First-principles data

Task: estimate the vdW-DF2 result for CHF3 adsorbed on bare Ti-terminated TiN(111) (coverage 1.08 per nm², intact).
Answer: shortest bond from adsorbate F to surface Ti 2.52 Å